Simulation summary

intermetallic WTi (space group Fd-3m) by HSE03 => calculated energy band gap 0.00 eV
intermetallic TiNi4Ga (space group F-43m), at the lattice parameters of ZrNi4Ga by r2SCAN => mean distance to the closest neighbouring atom 2.516 Å, average nearest-neighbor distance at the 16-coordinate Ti site 2.821 Å